Computed values

- CaAu5–AlN(0001) interface: DFT-r2SCAN interfacial energy per unit area (γ_int) 1.12 J m⁻²
- amorphous SiO2/largely crystalline HfO2 with an oxide layer of 75% Sn and 25% Tm: r2SCAN with HSE06's opening (remark: a learned potential made the glass; 4f levels left out) calculated band gap Eg of the slab 3.574 eV
- InAlN (In content 18.75%)/AlGaN (Al content 6.25%) heterojunction, (0001) orientation, at the in-plane lattice constant of ZnO: HSE06 + SOC conduction band lineup (Al0.0625Ga0.9375N measured from In0.1875Al0.8125N) -0.325 eV, calculated energy gap of In0.1875Al0.8125N 3.665 eV, calculated energy gap of Al0.0625Ga0.9375N 3.141 eV
- bilayer with In2Se3-tet on top of SiH: HSE06 with r2SCAN's spin-orbit shift calculated energy gap of SiH 2.907 eV, calculated energy gap of In2Se3-tet 1.504 eV